Cu6As4S9 [P2_1, #4]
functional: r²SCAN+rVV10
incompressibility: 69 GPa

simple cubic barium bismuthate
functional: r²SCAN
shear modulus μ: 65 GPa
E: 165 GPa